Calculated properties

Formula & Space group & System & Theory & Remark & Result \\
\hline
tetragonal RuIn3 & P42/mnm & - & DFT (r2SCAN) & - & formation enthalpy -0.24 eV/atom \\
rhombohedral Pr4N3 & R-3m & - & DFT (r2SCAN) & 4f moments left out & net spin moment 0.06 Bohr magnetons per atom \\
Y3HgS & Pnma & (102) surface & DFT (r2SCAN) & - & surface energy 1.10 J m-2 \\
Hf3BN2 & Immm & - & r2SCAN, at 300 K with vibrations & - & vibrationally corrected r²SCAN volume at room temperature 12.45 Å³/atom \\
orthorhombic LaRhGa2 & Cmcm & - & DFT (r2SCAN) & - & net spin moment 0.00 Bohr magnetons per atom \\
cubic Cd3BeSe4 & P-43m & - & r2SCAN+rVV10 & - & crystal density 5.47 g cm⁻³; formation energy ΔE_cp relative to the most competing phases 37 meV atom⁻¹; cohesive energy (E_coh) 3.07 eV/atom \\
cubic CaGd2O4 & Fd-3m & - & hybrid DFT (HSE06) & - & calculated smallest direct band-gap energy E_g,dir 5.49 eV \\
tetragonal Na2CdSnS4 & I-4 & temperature: 300 & self-consistent phonons (a learned potential corrected by r2SCAN+rVV10, on DFT's structure as the potential relaxed it when warm) & - & lowest static mode wavenumber in the superlattice at room temperature from SCPH using an r2SCAN-corrected machine-learned force field -13 cm^-1; lowest cell-doubling ω_static (SCPH, 300 K, r2SCAN-corrected MLP) 5 cm^-1; static ω(Γ) of the lowest optical branch at room temperature (SCPH, ML potential corrected to r2SCAN) 74 cm^-1; static frequency of the lowest zone-center optical phonon, if polar, at room temperature (SCPH, r2SCAN-corrected potential) 74 cm^-1; anharmonicity measure σ including zero-point motion at room temperature from SCPH with an r2SCAN-corrected potential 0.31; SCPH volume V at room temperature with an interatomic potential corrected to the r2SCAN level 25.67 Å³/atom \\
orthorhombic BeSiN2 & Pna21 & (110) surface & DFT (r2SCAN) & - & surface energy 2.44 J m-2 \\
RbAg2AsS4 & I-42m & - & hybrid DFT (HSE06) & - & volume 25.0 Å³/atom \\
monoclinic PTeS3 & P21/m & - & Meep, on r2SCAN+rVV10 & - & wire-grid polarizer extinction ratio at 193 nm 22.6 dB; transmission of the wire grid at 193 nm 27 % \\
orthorhombic Tm3B5O12 & Pmna & - & DFT (r2SCAN) & - & lowest Grüneisen coefficient of Brillouin-zone-centre vibrations with frequencies exceeding 50 cm⁻¹ 0.43; mode Grüneisen parameter γ_i for the highest zone-centre optical mode 0.73; pressure coefficient dν/dP of the highest optical mode at Γ 4.05 cm⁻¹ per GPa; highest Γ-point phonon frequency without LO–TO splitting 1175 cm^-1; dω/dP of the highest-frequency Raman mode 3.83 cm⁻¹ per GPa; bulk modulus under hydrostatic pressure 211 GPa \\
LiGdO2 & Pnma & (101) surface & DFT (r2SCAN) & - & surface energy 1.06 J m-2 \\
tetragonal Ag2GaBTe4 & I-4 & - & phonons at Γ and the response to a field (r2SCAN) & - & static dielectric constant used in AMSET 12.0; effective polar optical phonon energy ħω_po 19 meV \\
YAlSe3 & Pm & - & DFT (r2SCAN) & - & r2SCAN-BTE κ_l ∥ a at room temperature 0.70 W/m·K; lattice thermal conductivity along the b axis at room temperature (BTE, r2SCAN) 2.87 W/m·K; phonon thermal conductivity along the c axis at room temperature from r2SCAN Boltzmann transport calculations 0.96 W/m·K; MFP below which phonons contribute 50% of κ_lat at room temperature (r²SCAN, BTE) 8.3 nm; isotope-pure κ_ph at room temperature, averaged over directions (BTE, r2SCAN) 1.57 W/m·K; fractional four-phonon contribution to the inverse lifetime of heat-carrying phonons at room temperature from Boltzmann transport theory at the r2SCAN level 23.2 % \\
monoclinic LiSO3F & C2/m & - & hybrid DFT (HSE06) & - & calculated smallest direct band-gap energy E_g,dir 8.20 eV \\